First-principles data

According to PBEsol+DMFT, L12 Pd3V has a largest lasting moment of a d shell in the paramagnet of 1.637 μB and a largest instantaneous moment of a d shell of 2.389 μB.
At the PBEsol+DMFT level, Fe3Mn in P63/mmc, hexagonal shows a largest lasting moment of a d shell in the paramagnet of 3.260 μB and a largest instantaneous moment of a d shell of 3.510 μB.
At the PBEsol+DMFT level, CoFe3Nb2 in R-3m, rhombohedral shows a largest lasting moment of a d shell in the paramagnet of 0.898 μB and a largest instantaneous moment of a d shell of 2.034 μB.
At the PBEsol+DMFT level, Ni3Pt4Fe2 in C2/m, monoclinic shows a largest lasting moment of a d shell in the paramagnet of 2.744 μB and a largest instantaneous moment of a d shell of 2.925 μB.